Calculated properties

[r²SCAN] V2ZnSi3 (C2): E_form = -0.27 eV/atom